We ran r2SCAN on the (100) surface of In6P5As in C2 (18.8 Å film) and found that its electron affinity is 4.16 eV.

We ran HISS on the (001) face of clinopyroxene CaZnGe2O6 (5.2 Å thin film) and found that its electron affinity is 3.15 eV.

When the (100) face of Ba4As2O in I4mm, no. 107 (12.6 Å thin film) is calculated with N12-SX, the electron affinity is 1.85 eV.

When the (100) face of FrNa2P (francium sodium phosphide) in Pmmn, no. 59 (9.9 Å thin film) is calculated with r2SCAN+D4, the electron affinity is 2.34 eV.

When the (10-10) face of Cs3ClBr2 in P-3m1, no. 164 (8.7 Å thin film) is calculated with PBEsol+D3(BJ), the electron affinity is 1.07 eV.

When the (001) surface of ferberite (FeWO4) in P2/c (7.4 Å film) is calculated with r2SCAN, the electron affinity is 5.28 eV.

We ran r2SCAN+rVV10 on the (10-10) face of strontium nickelate in P6_3mc, no. 186 (4.6 Å thin film) and found that its electron affinity is 2.68 eV.

We ran rVV10 on the (110) face of Bi2SeO6 in Ccce, no. 68 (10.7 Å thin film) and found that its electron affinity is 3.98 eV.